Ti2CrN3 in P-3m1, +1.5% uniaxial strain along [0001] | SevenNet-0 (machine-learned potential) | volume: 10 Å³ per atom
Pb2SnTiO6 in R3m | SevenNet-l3i5 (machine-learned potential) | volume: 14 Å³ per atom
Cd₃Be₃S₅Se in #156 | r²SCAN | volume: 20 Å³ per atom
ordered Ge₀.₁₂₅Si₀.₈₇₅ in #38 | GFN1-xTB (tight binding) | volume: 22 Å³ per atom